DFT results

| Crystal | Symmetry | Case | Functional | Calculated minimum direct energy gap [eV] |
|---|---|---|---|---|
| β-Ge3N4 | P63/m | +2% biaxial strain in the (0001) plane | HSE06@PBE | 3.084 |